DFT results

crystal; symmetry; system; theory; remark; result
TiTa₂Nb₅; I4/mmm; Zr on the Ti site, on 1 of 4 sublattice sites; OFR2; doubtful: it includes the strain energy of another functional's geometry; substitution energy 0.21 eV
Ru₅RhPt₂; P3m1; (11-20) surface, film thickness 4.1 Å; HSE06 hybrid DFT; -; work function 4.68 eV
stannite-type Cu₂ZnSnS₄; -; -; rev-vdW-DF2; -; computed gap between filled and empty levels 0.000 eV
MgCd₂Te₃; Cc; Ga on the Cd site (site 2 of 2), on 1 of 12 sublattice sites; MACE-MPA-0 (machine-learned potential); -; substitution energy 0.79 eV
RbLiCdS₂; I-4m2; Pd on the Li site, on 1 of 5 sublattice sites; r²SCAN+rVV10; doubtful: this method may have relaxed the cell to another structure than the given one; largest spin moment on one atom 0.504 μB
CuAgHPS₄; P1; -; HSE12s; -; computed band gap 2.94 eV
CoRe₂O₈; P-3; neutral O vacancy (1-fold site), cell size N_atoms = 33; DFT-LDA; -; "density of states within about 0.4 eV of the Fermi level 0.394 states/eV per atom; spin polarisation near the Fermi level -78.45 %; net spin moment of the cell 8.642 μB; largest spin moment on one atom 2.483 μB"
ThCrS₃; Pnma; (0 0 1) surface, film thickness 11.7 Å; TM; "not the ground state; doubtful: so small a gap may close between the k-points"; computed band gap 0.02 eV
TiClI₂; Ama2; neutral Cl vacancy, cell size N_atoms = 32; r2SCAN meta-GGA; -; "density of states within about 0.4 eV of the Fermi level 0.404 states/eV per atom; spin polarisation near the Fermi level 88.66 %; net spin moment of the cell 8.999 μB; largest spin moment on one atom 1.056 μB"
Ag₃Te; I4/mmm; -; PET-OMAD-S (machine-learned potential); -; formation energy 0.04 eV/atom
Ta₂RuNiSn₂; I-42d; (1 1 0) surface, film thickness 8.6 Å; TASK; -; electron affinity 3.98 eV
CrIr₅; P-62m; (10-10) surface, film thickness 4.1 Å; DFT (PBEsol); -; "density of states within about 0.2 eV of the Fermi level 1.518 states/eV per atom; spin polarisation near the Fermi level 12.01 %; largest spin moment on one atom 1.896 μB"